Calculated properties

## single Ru adatom on a free-standing pristine InSe monolayer
r2SCAN+rVV10 results
remark: not checked against measurements; may not be converged
energy barrier for passing through the monolayer from its lowest-energy site: 3.07 eV

## single Co adatom on a free-standing pristine InSe monolayer
HSE06+rVV10 on r2SCAN+rVV10 geometries results
remark: not checked against measurements
energy barrier for passing through the monolayer from its lowest-energy site: 1.18 eV